Simulation summary

Within ωB97M-V/SMD//B3LYP-D4, the third intermediate in the aqueous cleavage of the Si-Ge bond of Si(GeH3)F2-GeH3 (a cluster model of SiGe) by HF2⁻ (3 further explicit waters, etchant at 1 mol/L, associative path; at this point: with the bond broken and a new group on the center) is found to have a partial charge on the central Si from IAO population analysis of 1.72 e and an intrinsic atomic orbital (IAO) charge of the departing germanium of -0.32 e.

the second intermediate in the aqueous cleavage of the Si-Si bond of Si(OH)-Si at a corner of a ten-atom cage cut from silicon and capped with H, as on a (111) face (a cluster model of silicon) by F⁻ (3 further explicit waters, etchant at 1 mol/L, associative path; at this point: with the bond broken and a new group on the center) was studied in ωB97M-V/SMD//B3LYP-D4, where its partial charge on the central Si from IAO population analysis equals 1.11 e, its intrinsic atomic orbital (IAO) charge of the departing silicon equals -0.28 e and its Si–F Wiberg index for the newly created bond equals 0.57.

Within ωB97M-V/SMD//B3LYP-D4, TS3 (aqueous Si–Ge cleavage by HF2⁻, SiH2(OH)-GeH3 cluster model of SiGe) (3 further explicit waters, etchant at 1 mol/L, associative path; at this point: H transfer) is found to have a partial charge on the central Si from IAO population analysis of 1.44 e and an intrinsic atomic orbital (IAO) charge of the departing germanium of -0.21 e.

the third transition state in the aqueous cleavage of the Si-Si bond of SiH2(OH)-Si(SiH3)2GeH3 (a cluster model of SiGe) by F⁻ (3 further explicit waters, etchant at 1 mol/L, associative path; at this point: H transfer) was studied in ωB97M-V/SMD//B3LYP-D4, where its partial charge on the central Si from IAO population analysis equals 1.42 e and its intrinsic atomic orbital (IAO) charge of the departing silicon equals -0.30 e.

the third intermediate in the aqueous cleavage of the Si-Ge bond of SiH2(GeH3)-GeH3 (a cluster model of SiGe) by HF2⁻ with NH4⁺ (3 further explicit waters, etchant at 1 mol/L, its parts already together, associative path; at this point: with the bond broken and a new group on the center) was studied in ωB97M-V/SMD//B3LYP-D4, where its partial charge on the central Si from IAO population analysis equals 0.98 e and its intrinsic atomic orbital (IAO) charge of the departing germanium equals -0.32 e.

Within ωB97M-V/SMD//B3LYP-D4, the second intermediate in the aqueous cleavage of the Si-Ge bond of Si(GeH3)F2-GeH3 (a cluster model of SiGe) by water (3 further explicit waters, in pure water, associative path; at this point: with the bond broken and a new group on the center) is found to have a partial charge on the central Si from IAO population analysis of 1.65 e, an intrinsic atomic orbital (IAO) charge of the departing germanium of -0.30 e and a Si–O Wiberg index for the newly created bond of 0.81.

the third transition state in the aqueous cleavage of the Si-Si bond of Si(SiH3)2(OH)-SiH3 (a cluster model of silicon) by OH⁻ (1 further explicit water, etchant at 1 mol/L, associative path; at this point: H transfer) was studied in ωB97M-V/SMD//B3LYP-D4, where its partial charge on the central Si from IAO population analysis equals 1.08 e and its intrinsic atomic orbital (IAO) charge of the departing silicon equals 0.03 e.

Within ωB97M-V/SMD//B3LYP-D4, the second intermediate in the aqueous cleavage of the Si-H bond of Si(GeH3)3-H (a cluster model of SiGe) by OH⁻ (3 further explicit waters, etchant at 1 mol/L, associative path; at this point: with the bond broken and a new group on the center) is found to have a partial charge on the central Si from IAO population analysis of 0.63 e, an intrinsic atomic orbital (IAO) charge of the departing hydrogen of -0.50 e and a Si–O Wiberg index for the newly created bond of 0.79.

the fourth transition state in the aqueous cleavage of the Si-Si bond of SiF-Si under the dimer of a nine-atom cage cut from Si(100) and capped with H (a cluster model of silicon) by HF2⁻ (3 further explicit waters, etchant at 1 mol/L, associative path; at this point: 2 H transfers) was studied in ωB97M-V/SMD//B3LYP-D4, where its partial charge on the central Si from IAO population analysis equals 1.24 e and its intrinsic atomic orbital (IAO) charge of the departing silicon equals -0.26 e.

the second transition state in the aqueous cleavage of the Si-Si bond of SiH2(OH)-Si(SiH3)3 (a cluster model of silicon) by water (3 further explicit waters, in pure water, direct path with no adduct; at this point: H transfer) was studied in ωB97M-V/SMD//B3LYP-D4, where its partial charge on the central Si from IAO population analysis equals 1.39 e and its intrinsic atomic orbital (IAO) charge of the departing silicon equals -0.41 e.

the third transition state in the aqueous cleavage of the Si-Ge bond of SiH2F-GeH3 (a cluster model of SiGe) by HF2⁻ (3 further explicit waters, etchant at 1 mol/L, associative path; at this point: Si-F forms and H transfer) was studied in ωB97M-V/SMD//B3LYP-D4, where its partial charge on the central Si from IAO population analysis equals 1.49 e, its intrinsic atomic orbital (IAO) charge of the departing germanium equals -0.39 e and its Wiberg index for the partially formed Si-F bond equals 0.14.

Within ωB97M-V/SMD//B3LYP-D4, the second transition state in the aqueous cleavage of the Si-Si bond of SiH2(SiH3)-SiH3 (a cluster model of silicon) by water (helped by F⁻) (3 further explicit waters, etchant at 1 mol/L, direct path with no adduct; at this point: H transfer) is found to have a partial charge on the central Si from IAO population analysis of 0.83 e and an intrinsic atomic orbital (IAO) charge of the departing silicon of -0.05 e.